DFT results

Calculations on the La-Li pair (La_Hf–Li_i) in monoclinic HfO2 (charge +1, spin 1/2, about C1 symmetry, nucleus: Hf with 7 O at 2.03 to 2.73 Å and 1 Li at 2.58 Å, 2.73 Å from the atom with the most spin) with HSE06 (remark: the isotropic part lacks core polarization) yield a ¹⁷⁷Hf A-tensor eigenvalue of smallest magnitude of -13.1 MHz, a principal component of A(¹⁷⁷Hf) with the second-largest magnitude of -13.5 MHz and a ¹⁷⁷Hf principal hyperfine coupling constant (largest in magnitude) of -14.6 MHz. With HSE06, we obtain for the La-W pair (La_Hf–W_Hf) in ordered Hf0.5Zr0.5O2 (Pc) (polar orthorhombic phase, Hf and Zr in alternate (001) planes, charge -1, spin 1, about C1 symmetry, nucleus: Hf with 7 O at 2.04 to 2.24 Å, 3.48 Å from the atom with the most spin) (remark: hardly checked against measurements for such a metal; the isotropic part lacks core polarization) a ¹⁷⁷Hf A-tensor eigenvalue of smallest magnitude of 6.89 MHz, a principal component of A(¹⁷⁷Hf) with the second-largest magnitude of 7.19 MHz and a ¹⁷⁷Hf principal hyperfine coupling constant (largest in magnitude) of 8.12 MHz.